r2SCAN predicts that Ca on the Al site (Ca_Al) in cubic aluminum phosphide has a distance from the Ca atom to its nearest neighbour, P (charge +1) of 2.73 Å, a displacement of the Ca atom from the lattice site (charge +1) of 0.94 Å, a distance from the Ca atom to its nearest neighbour, P (charge 0) of 2.65 Å, a displacement of the Ca atom from the lattice site (charge 0) of 0.49 Å, a distance from the Ca atom to its nearest neighbour, P (charge -1) of 2.63 Å and a displacement of the Ca atom from the lattice site (charge -1) of 0.12 Å.